DFT results

SevenNet-l3i5 (machine-learned potential) run on ZrHfPbBaO6 in No. 8 (remark: doubtful: the cell and its end members may not have kept one structure) finished: mixing enthalpy with respect to Imm2 BaPbHf2O6 and Imm2 BaPbZr2O6 = -0.382 meV atom⁻¹